Simulation summary

## a-SiO<sub>2</sub> slab with 4.1 surface OH per nm², reaction OH* + MeSO3H → O3SMe* + H2O (MeSO3H = methanesulfonic acid), cell footprint 1.45 nm²
ωB97M-V//r²SCAN+rVV10 results
remark: r2SCAN+rVV10 missed its lab check on barriers; one patch of a glass that a learned potential made; the slab has a lower form
activation barrier (from the adsorbed state): 0.72 eV
transition-state energy (relative to the separated reactants): -0.53 eV

## clean TiN(100) surface, reaction BuCN → C5H8N* + H* (by C-H scission, on the surface's metal atoms; BuCN = pentanenitrile), cell footprint 1.16 nm²
RPBE//r²SCAN+rVV10 results
remark: r2SCAN+rVV10 missed its lab check on barriers
activation barrier (from the adsorbed state): 1.78 eV
transition-state energy (relative to the separated reactants): 1.83 eV